With DFT-r2SCAN, we obtain for FeSe2 (Pa-3) a NN Fe–Se separation of 2.40 Å.